DFT results

## hydroxylated (-111) face of monoclinic-phase ZrO2 bearing 4.5 bridging OH groups per square nanometer, surface Zr atom (bonded to 6 O, and to O of the adsorbate; 1.7 Å below the adsorbate-free surface's top heavy atom) beside intact adsorbed iPrOH, adsorbed at an areal density of 0.75/nm²
HSE06 ΔSCF on r²SCAN+rVV10 geometries results
remark: its lab check passed, but had no case like this; a bond of the surface opens; less sure for a transition metal in a compound
core-level Zr 3d5/2 binding-energy shift (relative to the substrate's own line): 0.07 eV